| Crystal | Space group | Case | Method | Remark | Result |
|---|---|---|---|---|---|
| KRbAg2O4 | #38 | - | r2SCAN meta-GGA | - | conduction-band effective mass 1.30 m_0 |
| Rb2N3I (100) surface | #127 | 12.4 Å slab | DFT (PBEsol) | - | IP 5.40 eV |
| Ca2AsH | Cmcm | neutral Ca vacancy (8-fold site), 32-atom cell | r2SCAN meta-GGA | - | computed widest gap in the density of states around EF 1.646 eV; computed energy gap between occupied and unoccupied states 0.000 eV |
| ScMnGe | #62 | - | r2SCAN meta-GGA | not the ground state | magnetic moment per atom 1.20 μB per atom |
| Ca2Pd4SnSi3 | P-4m2 | As substituting for Sn, 1 in 4 | HSE06 hybrid DFT | - | substitution energy E_sub -0.03 eV |
| LaYCu2O4 | #164 | - | MACE-MPA-0 (machine-learned potential) | - | formation energy -2.47 eV atom⁻¹ |
| HfNb2Mo8 (110) surface | #12 | 9.3 Å slab | r2SCAN+rVV10+SOC | doubtful: it includes the strain energy of another functional's geometry | surface formation energy 3.52 J/m² |
| CoCuAl | #216 | - | AM05 | - | mean density of states in a window of roughly ±0.4 eV centred on EF 1.129 states/eV per atom |